According to HSE06, the aluminum–magnesium complex (Al_In–Mg_In) in c-In₂O₃ (charge 0, spin 1/2, on the In site with 6 O at a mean 2.18 Å and the In site with 6 O at a mean 2.19 Å, about C1 symmetry, nucleus: In with 6 O at 2.13 to 2.35 Å, 2.35 Å from the atom with the most spin) (remark: a lower, rearranged state exists; the isotropic part lacks core polarization) has an isotropic hyperfine coupling constant a_iso for ¹¹⁵In of -37.2 MHz and an anisotropic ¹¹⁵In hyperfine interaction constant b (A∥ = a + 2b) of -2.00 MHz.